Calculated properties

## gaseous Fe(CO)3(N2)⁻, doublet, anion of: tricarbonyl(dinitrogen)iron
ωB97X-D3(BJ) results
Hirshfeld charge on Fe: -0.14 e
lowest Hirshfeld charge on any carbonyl ligand: -0.26 e
most positive stockholder (Hirshfeld) charge on a single carbon monoxide ligand: -0.21 e
Hirshfeld charge on the dinitrogen ligand: -0.13 e
unpaired spin population on iron from Hirshfeld analysis: 0.94
minimum Hirshfeld spin population of an individual coordinated CO: -0.03

## gas-phase reaction HfI4 + SiH3OSiOSiH3 → Hf(SiI(OSiH3)2)I3, second reactant: a molecular model of a twofold Si, which is a silylene; surface modeled: silica
ωB97X-D3(BJ) results
remark: the new group bends back onto the metal, which a surface may not allow; the bond is only partly broken in the product
Hirshfeld (stockholder) charge of hafnium in the product: 0.29 e
q$_{Hirshfeld}$(Si) at the reaction site in the product: 0.34 e